With HSE06+D3(BJ), we obtain for substitutional Zn on the Al site (site 3 of 5) in trigonal GaAl5P3As3 (P3m1) (1 in 20) (remark: doubtful) a net spin moment of the cell of 0.000 μB and a largest spin moment on one atom of 0.000 μB.

With PBEsol, we obtain for trigonal La2Pd4CdPb(10-10) surface (P-3m1) (4.0 Å film) a mean distance to the nearest neighbour of 2.685 Å, a distance between the film's outermost nuclei of 2.395 Å and a shortest distance between two atoms of 2.664 Å.